When a neutral In vacancy (10-fold site) in PtIn5 [I4/mcm] (24-atom cell, Pt-rich) is calculated with GGA-PBEsol (remark: doubtful), the formation energy is 0.15 eV.

We ran HSE on germanium at the phosphorus position (site 3 of 3) in B5P3AsSb [R3m] (1 out of 12) and found that its substitution energy is 1.82 eV.

When the (100) facet of Co2NiAgAl4 [Cmmm] (slab thickness = 15.1 Å) is calculated with r²SCAN, the density of states within about 0.2 eV of the Fermi level is 0.477 states/eV per atom.

We ran GGA-PBEsol on IrCo2Al4 [Cmmm] and found that its volume is 13.4 Å³ per atom.

When Ta3TiCo12 [Immm] is calculated with r²SCAN (remark: doubtful), the net magnetic moment is 0.81 μB per atom.

When the (110) surface of rutile VO2 [P42/mnm] (9.6 Å film) is calculated with r2SCAN+D3(BJ)-ATM, the work function is 5.72 eV. In the lab, VO2 (P21/c) shows a work function of 4.81 eV.

We ran HSEsol on a two-dimensional crystal of SrO4Cl2 [Ccce] (2L) and found that its electron affinity is 1.12 eV.

We ran LDA on the (11-20) facet of K3Cl2I [P-3m1] (slab thickness = 4.6 Å) and found that its electron affinity is 1.93 eV.

When the (001) facet of K2CdGeSe4 [I-42m] (slab thickness = 16.9 Å) is calculated with r²SCAN, the calculated band gap is 0.17 eV.

When lanthanum at the strontium position (5-fold site) in Sr5InGa5 [P-6m2] (1 out of 15) is calculated with HSE, the substitution energy is -0.71 eV.

When Zr2WCr3 [R-3m] is calculated with LDA, the calculated band gap is 0.00 eV.

When ZrAuZn4 [P6/mmm] is calculated with r²SCAN, the density of states within about 0.4 eV of the Fermi level is 0.377 states/eV per atom.